First-principles data

Calculations on the 180° (100) wall between ferroelectric domains of Pca21 orthorhombic Hf0.5Zr0.5O2 (with the tetragonal pattern reversed and the polar layers in register, cations ordered in planes that alternate along c) with PBEsol (remark: not checked against measurements) yield an E_DW of 246.4 mJ/m², a barrier per unit wall area for the whole wall to advance one step, oxygen through the cation plane of 37.0 mJ/m² and a ΔP_wall, oxygen crossing the cation plane of 134.1 μC cm⁻². With LAK + Boltzmann transport with a constant relaxation time, we obtain for LaPd2Si2 in #139 (crystal structure from r2SCAN) (remark: the same calculation in r2SCAN missed its lab check on Hall coefficients for a constant mean free path) a low-field ordinary Hall constant at 295 K for a field applied along the a direction (positive if hole-like) of 1.30 ×10⁻¹⁰ m³/C, an ordinary part of the weak-field Hall coefficient at 295 K for H//c (R_H < 0 if electron-like) of -2.04 ×10⁻¹⁰ m³/C and a direction-averaged initial slope dρ_H/dB of the ordinary Hall resistivity at 295 K (negative if electron-like) of 0.186 ×10⁻¹⁰ m³/C. Calculations on an O atom (neighbours Ga at 1.85 Å (which has 4 O), In at 2.12 Å (6 O), In at 2.13 Å (3 O); 3.08 Å from the defect) at an O vacancy (charge +1; the missing O was bonded to 1 In and 2 Ga; nearest metals In at 1.7 Å, Ga at 2.0 Å, Ga at 2.0 Å, Ga at 3.6 Å and Ga at 3.8 Å) in amorphous multicomponent oxide with In, Ga and Zn cations in a mole ratio of 1:2:1 with HSE06 on r²SCAN geometries (remark: a learned potential made the glass; this form is never the stable one in HSE06) yield a s contribution to the local spin moment in the PAW sphere of 0.004 electrons and a spin-up minus spin-down p occupancy of the atom's PAW sphere of 0.052 electrons. With r²SCAN+rVV10, we obtain for the etch step F2(g) → F (on 1 Mg and 1 O) + F (on 1 Mg) (F2 breaking its F-F bond) on bare (100) surface of MgO (supercell cross-section 1.41 nm²) a highest occupied level of the slab relative to the vacuum level before reaction of -5.47 eV, a lowest unoccupied level of the slab relative to the vacuum level before reaction of -1.40 eV and a change Δp in the outward component of the cell's electric dipole moment from the starting surface to the final state with products adsorbed of -0.70 e Å. With ωB97M-V//ωB97X-D3(BJ), we obtain for the ligand-exchange pathway from CrO2Cl2 + BH3 to CrH(O)2Cl + BH2Cl in the gas phase (remark: not checked against measurements) a singlet TS enthalpy at 298 K with respect to the isolated reactants (step 2 of 2) of -32.1 kJ/mol. Calculations on F-43m InAs with [O_As] = 1.1×10²¹ cm⁻³ (6.25% of As sites) (r2SCAN+rVV10-optimized lattice of the undoped material, ordered uncharged dopants) with r²SCAN (remark: not checked against measurements) yield a mean stress-free linear lattice strain of -0.889 %, a (Δa/a)/N_dopant of -8.00 Å^3 and a calculated lattice-strain contribution to the doping-induced band gap change of 0.147 eV. Calculations on an In dangling bond with two As and one O back bonds near the interface between HfO2 and In-terminated InAs(001) (0.3 Å into the InAs from interface 1, the upper cation-terminated (001) face of InAs against HfO2, total charge 0, reaction: In• + HF → In-F + H) with LC-ωPBE (remark: one path at one site in one model; the released atom ends up bonded, not free; not checked against measurements) yield a reverse barrier of 0.99 eV. Calculations on the gas-phase reaction Ti(OtBu)4 + H2S → Ti(OtBu)3(SH) + tBuOH with ωB97M-V//PBE0-D3(BJ) (remark: not checked against measurements) yield an enthalpy change of the reaction at 298 K of 38.5 kJ/mol, a reaction free energy at 298 K and 1 bar of 26 kJ/mol, a reaction free energy at 500 K and 1 bar of 15 kJ/mol and a reaction free energy at 700 K and 1 bar of 3 kJ/mol. Calculations on the reaction GeH4(g) + Cl* → H* + GeH3Cl(g) (exchange with a surface group; the two bonds swap partners) at a surface Si atom that is rebonded to a step on Cl-terminated Si(001)-(2×1) with rebonded SB steps (periodic surface cell, 4.73 nm²) with HSE06-D3(BJ)//r²SCAN+rVV10 (remark: not checked against measurements) yield an E_a (relative to the adsorbed state) of 1.64 eV, a transition state energy with respect to the isolated reactants of 1.31 eV, a backward barrier from the adsorbed products of 1.30 eV and an overall barrier height, largest energy difference between any state and a later, higher one, counting desorption of 1.64 eV. With scalar-relativistic r²SCAN, we obtain for an isolated Zr⁰–Os⁰ atom pair (minimum-energy electronic state among those found) a highest occupied molecular orbital (HOMO) energy at r = 0.35 Å of -5.18 eV, a highest occupied molecular orbital (HOMO) energy at r = 0.4 Å of -1.86 eV, a highest occupied molecular orbital (HOMO) energy at r = 0.45 Å of -2.33 eV, a highest occupied molecular orbital (HOMO) energy at r = 0.5 Å of -2.78 eV, a highest occupied molecular orbital (HOMO) energy at r = 0.6 Å of -2.63 eV and a highest occupied molecular orbital (HOMO) energy at r = 0.7 Å of -2.47 eV. Calculations on an isolated pair of neutral V and In atoms (lowest electronic state found, the interaction energy over the bare nuclei's repulsion) with scalar-relativistic r²SCAN (remark: not checked against measurements; r2SCAN's free V atom has a configuration that isn't the lowest in CCSD(T)) yield an interatomic screening function at 1.6 Å separation of 0.00130, an interatomic screening function at 1.8 Å separation of 0.000573, an interatomic screening function at 2 Å separation of 0.000161, an interatomic screening function at 2.2 Å separation of -6.77e-05 and an interatomic screening function at 2.4 Å separation of -0.000185. With LAK, we obtain for LuOs2Si2 in #139 (remark: not checked against measurements) a G/A (ballistic) across (001) of 0.684 ×10¹⁵ S/m², a G/A (ballistic) across (100) of 0.600 ×10¹⁵ S/m², a G/A (ballistic) across (110) of 0.567 ×10¹⁵ S/m², a G/A (ballistic) across (101) of 0.625 ×10¹⁵ S/m², a G/A (ballistic) across (111) of 0.577 ×10¹⁵ S/m² and a ballistic conductance per area, mean over all planes of 0.634 ×10¹⁵ S/m². Calculations on the gas-phase dissociative ionization e⁻ + SiHBrI → SiHI⁺ + Br + 2 e⁻ with B2GP-PLYP-D3(BJ)//ωB97X-D3(BJ) (remark: not checked against measurements) yield an E_th (thermochemical, 0 K) of 11.32 eV. With r²SCAN + dilute-defect thermodynamics with r²SCAN vibrations, we obtain for Al on Cu's site in CuAl in C2/m (site of multiplicity 4 and symmetry m, lowest such form found, cell with β = 125°) (remark: not checked against measurements) a log10 of the equilibrium defect concentration per lattice site at 400 °C in the stoichiometric crystal of -4.5, a lg c_d at thermal equilibrium, 400 °C, +0.2 at.% Al off stoichiometry, c_d per lattice site of -3.4 and a lg c_d at thermal equilibrium, 400 °C, +0.2 at.% Cu off stoichiometry, c_d per lattice site of -5.6. With r²SCAN + transition-state theory with a kT/h prefactor, we obtain for a Si dangling bond backed by two C and one N near the nitrided SiO2/4H-SiC(11-20) interface (0.6 Å into the 4H-SiC from interface 2, total charge 0, reaction: Si• + H2O → Si-OH + H) (remark: one path at one site in one model; the bonds that change differ from those named; an end point may not be fully relaxed; the reactants have a lower arrangement; not checked against measurements) a base-10 logarithm of the zero-point-corrected forward rate in s⁻¹ at 125 °C of 4.5 and a base-10 logarithm of the zero-point-corrected forward rate in s⁻¹ at 400 °C of 8.2. With PBE0-D3(BJ)//ωB97X-D3(BJ), we obtain for gaseous SnMe2(OMe) (name: methoxodimethyltin) (remark: not checked against measurements) a vertical IE of 7.42 eV, an adiabatic ionization energy of 6.51 eV, a vertical electron affinity (VEA) of 1.19 eV, an adiabatic EA of 1.84 eV and a vertical detachment energy (VDE) of the anion of 2.36 eV. Calculations on a free-standing 0.67 nm thick (111) film of Ir in Fm-3m (3 atomic layers, with 7.8 N atoms/nm² adsorbed in an ordered layer on the top face, 300 K, current along [10-1]) with RPBE on rescaled r²SCAN geometries (remark: not checked against measurements) yield a ballistic conductance divided by width (G_b/W) of 11.3 G₀/nm, a ballistic electrical conductance divided by cross-section area of 1.30 ×10¹⁵ S/m², a conductance per unit cross section relative to bulk in the ballistic limit of 0.652, a ratio of electrical conductivity to that of the bulk for a common constant relaxation time of 0.405 and a ballistic conductance relative to the clean film along the same crystal direction of 0.626. Calculations on germanium replacing silicon next to an oxygen monovacancy (GeSi–VO) in alpha-quartz SiO2 in #154 (charge +2, atom: O with 1 Si at 1.68 Å and 1 Ge at 1.69 Å, 1.7 Å from the defect) with PBEsol ΔSCF on r²SCAN geometries (remark: such values missed their lab check; an unsure alignment) yield an O 1s core-level shift relative to the perfect crystal of 2.37 eV. Calculations on the gas-phase ion-pair formation e⁻ + Zn(OH)(dmap) → Zn(OH)⁻ + dmap⁺ (rearranged) + e⁻ (dmap: 1-dimethylamino-2-propoxo) with r²SCAN-D4//ωB97X-D3(BJ) (remark: not checked against measurements) yield an E_th (thermochemical, 0 K) of 7.57 eV. Calculations on the ScCl2(AsH3) + Cl channel of gas-phase ScCl3(AsH3) dissociation with ωB97M-V//ωB97X-D3(BJ) (remark: not checked against measurements; unsure, as CCSD(T) disagrees) yield a dissociation energy at 0 K of 5.16 eV. With LAK on r²SCAN geometries, we obtain for an O atom (bonded to 1 In and 3 Zn; 2.97 Å from the defect) at an O vacancy (charge 0; the missing O was bonded to 1 In, 1 Ga and 2 Zn; nearest metals Ga at 1.5 Å, In at 2.0 Å, Zn at 2.1 Å, Zn at 2.8 Å and Zn at 2.9 Å) in amorphous multicomponent oxide with In, Ga and Zn cations in a mole ratio of 5:1:6 (remark: such values missed their lab check; a learned potential made the glass) an oxygen-17 quadrupolar coupling C_Q of 3.32 MHz. Calculations on AlH3(NEtMe2) adsorbed on hydroxylated α-Al2O3(0001), with 15.3 bridging OH per nm² (molecular adsorption, coverage 0.73 nm⁻²) with HSE06-D3//r²SCAN+rVV10 (remark: not checked against measurements) yield an adsorption energy (negative if bound) of -1.26 eV. Calculations on carbon replacing nitrogen (CN) in AlN (charge +1, spin 1, about C1 symmetry, nucleus: Al with 3 N at 1.84 to 1.87 Å and 1 C at 2.04 Å, 2.04 Å from the atom with the most spin) with HSE06 yield a ²⁷Al C_Q of 10.3 MHz, a η_Q of 0.43, a net spin within the atom's Voronoi cell of 0.052 electrons, an atomic s spin population ρ_s (PAW sphere) of -0.001 electrons, a site-projected net spin of p character (PAW sphere) of 0.021 electrons and an integrated d spin density inside the atomic PAW sphere of 0.016 electrons. Calculations on CoB in #62 with rev-vdW-DF2 yield a nearest-neighbor B-B distance of 1.842 Å, a d_min(B-Co) of 2.076 Å and a nearest-neighbor Co-Co distance of 2.573 Å.